First-principles data

CdLiPTe4 in I-4 | optB88-vdW | atomic volume 33.7 Å³/atom